CaTlSbBr2Cl4 (C2), +3% uniaxial strain along [001], other dimensions held by HSE06 hybrid DFT → theoretical band-gap energy 3.71 eV
Zr2TaRh (#123), lattice fixed to that of Ti2TaRh by HSE06 hybrid DFT → theoretical band-gap energy 0.00 eV
Si5Sn (P3m1) by optPBE-vdW → theoretical band-gap energy 0.19 eV
wurtzite zinc monoxide by DD-PBE0 → theoretical band-gap energy 2.42 eV [observed: band gap 3.35 eV (wurtzite, 300 K, direct)]
CuAu-I-type MnPd by HSE06 hybrid DFT → theoretical band-gap energy 0.00 eV
rock-salt indium monophosphide (#225) by r2SCAN+D4 → theoretical band-gap energy 0.00 eV [observed: InP (F-43m): band gap 1.3 eV (p-type)]
YBiO4 (C2/c), on the lattice of LaBiO4 by r2SCAN meta-GGA (remark: doubtful: two programs disagree under PBEsol) → theoretical band-gap energy 1.00 eV
Mg3N2 (R-3c), at 16 GPa by HSE06 hybrid DFT → theoretical band-gap energy 3.01 eV [observed: Mg3N2 (anti-bixbyite, Ia-3) at ambient pressure: band gap 2.8 eV]
Zn2C3 (#12) by CAM-B3LYP (remark: doubtful) → theoretical band-gap energy 4.15 eV
Nb5Fe (P4/mmm) by HISS → theoretical band-gap energy 0.00 eV
Cd2MgSTe2 (#119) by PBEsol0 → theoretical band-gap energy 2.53 eV
MgZr3N (Pmmm), -3.6% uniaxial strain along [100] by DFT-LDA → theoretical band-gap energy 0.00 eV